{"compound": "AuCu₃La₄Rh₂", "space_group": "Cm", "system": "+2% biaxial strain in the (001) plane, other dimensions held", "method": "vdW-DF-C09", "mean density of states in a window of roughly ±0.2 eV centred on EF [states/eV per atom]": 0.635}
{"compound": "CrGeMnV", "space_group": "F4̄3m", "system": "-1.2% uniaxial strain along [110]", "method": "DFT (PBEsol)", "remark": "doubtful", "mean density of states in a window of roughly ±0.2 eV centred on EF [states/eV per atom]": 0.810, "mean Fermi velocity ⟨vF⟩ [10⁵ m/s]": 2.002, "spin polarisation of the electronic states near the Fermi level [%]": -68.73, "maximum site-projected spin moment [μ_B]": 1.327, "E_MCA (positive: easy axis, negative: easy plane) [meV/atom]": -0.002, "magnetocrystalline anisotropy constant K (K > 0 for an easy axis) [MJ/m³]": -0.032}
{"compound": "CoCu₃Pt₂", "space_group": "Pmmm", "method": "r2SCAN meta-GGA", "mean density of states in a window of roughly ±0.2 eV centred on EF [states/eV per atom]": 0.489, "spin polarisation of the electronic states near the Fermi level [%]": -35.57, "isotropic shear modulus μ (Hill approximation) [GPa]": 69.68, "Young's modulus E in the Hill approximation [GPa]": 186.9, "maximum site-projected spin moment [μ_B]": 2.191, "orbital contribution to the magnetic moment of the most magnetic element [μ_B]": 0.053}
{"compound": "Co₅Ni₃Pt₂", "space_group": "Amm2", "system": "+4.5% shear strain between [010] and [001]", "method": "HSE06 hybrid DFT", "mean density of states in a window of roughly ±0.2 eV centred on EF [states/eV per atom]": 0.295, "spin polarisation of the electronic states near the Fermi level [%]": -28.92, "maximum site-projected spin moment [μ_B]": 2.263}